crystal  case  method  remark  result
Zn–Cl bond scission of ZnCl* to Zn* + Cl* over Ru(0001)  -  harmonic transition-state theory on r2SCAN+rVV10//rev-vdW-DF2  the same calculation in rev-vdW-DF2 missed its lab check on barriers  log10 kf(200 °C) in s⁻¹ 11.7; log10 kf(300 °C) in s⁻¹ 11.7; log10 kf(400 °C) in s⁻¹ 11.7; 300 °C reverse rate constant per site at unit coverages, log10(k/s⁻¹) 7.4
the reaction cyclo[CH2CHCHCHCH2CHCHCH]* + O* → cyclo[CCHCH2CHCHCHCH2CH]* + OH* on Rh(111)  -  harmonic transition-state theory on rev-vdW-DF2  this method missed its lab check on barriers  base-10 logarithm of the per-site forward rate constant in s⁻¹ at 200 °C and unit coverages -1.9; base-10 logarithm of the per-site forward rate constant in s⁻¹ at 300 °C and unit coverages 0.8; base-10 logarithm of the per-site forward rate constant in s⁻¹ at 400 °C and unit coverages 2.6; 300 °C reverse rate constant per site at unit coverages, log10(k/s⁻¹) 3.1
the reaction IrO(MeCp)* → Ir(MeCp)* + O* on Ir(211)  -  harmonic transition-state theory on rev-vdW-DF2  this method missed its lab check on barriers  log10 kf(200 °C) in s⁻¹ 9.0; log10 kf(300 °C) in s⁻¹ 9.7; log10 kf(400 °C) in s⁻¹ 10.1; 300 °C reverse rate constant per site at unit coverages, log10(k/s⁻¹) 1.1
reaction Mo((CH3)3CN)2(N(CH3)2)2* → Mo((CH3)3CN)(N(CH3)2)2* + (CH3)3CN* on Mo(110) precovered with 2.3 (CH3)3CN per nm²  1.75 nm² cell  harmonic transition-state theory on optB88-vdW//rev-vdW-DF2  the same calculation in rev-vdW-DF2 missed its lab check on clean surfaces' barriers; may be too fast, as any rise to the separated fragments isn't counted  log10 kf(200 °C) in s⁻¹ 3.6; log10 kf(300 °C) in s⁻¹ 5.1; log10 kf(400 °C) in s⁻¹ 6.2; log10 of the reactive uptake coefficient at 300 °C, excluding site blocking by the layer -4.0